Computed values

We ran r²SCAN on orthorhombic Sn4IrLa2 (Amm2) and found that its average interband ε₂ between 800 and 2500 nm is 24.
We ran r²SCAN on orthorhombic IrTaTi2 (Ama2) and found that its N(EF) including spin-orbit coupling is 0.73 per eV per atom and its binding energy per atom relative to free atoms (SOC included) is 6.42 eV atom⁻¹.
We ran r²SCAN on trigonal Nb2TmK3O8 (P-3m1) and found that its shortest Nb–O bond length is 1.79 Å, its shortest Tm–O bond length is 2.21 Å and its shortest K–O bond length is 2.49 Å.
We ran r²SCAN on Mg3Zr2NbN6 (C2/m) and found that its mean atoms-in-molecules (AIM) charge on Mg is 1.72 e, its mean atoms-in-molecules (AIM) charge on Zr is 2.27 e, its mean atoms-in-molecules (AIM) charge on Nb is 2.21 e and its mean atoms-in-molecules (AIM) charge on N is -1.99 e.